First-principles data

Crystal	Space group	Case	Method	Remark	Result
4H-SiC	P63mc	Cl at the C position paired with vanadium at the Si position, 4H polytype, charge +1, spin 3/2, on the quasi-cubic site of C and the quasi-cubic site of Si, about Cs symmetry, nucleus: C with 4 Si at 1.86 to 1.89 Å, 6.65 Å from the atom with the most spin, mean of 2 alike	r2SCAN on HSE06 geometries	in a test radical the isotropic part was over 25% off the all-electron value	A_iso(¹³C) 12.1 MHz; anisotropic ¹³C HFC A_aniso (A∥ = A_iso + 2A_aniso) 0.42 MHz
cubic diamond (C)	-	Si(C)–V(C) center, charge -1, spin 1/2, about C2h symmetry, nucleus: C with 4 C at 1.52 to 1.56 Å, 1.52 Å from the atom with the most spin, mean of 4 alike	DD-PBE0 on HSE06 geometries	-	A_iso(¹³C) -4.56 MHz; anisotropic ¹³C HFC A_aniso (A∥ = A_iso + 2A_aniso) 1.95 MHz; atomic spin population (Voronoi partitioning) 0.009 electrons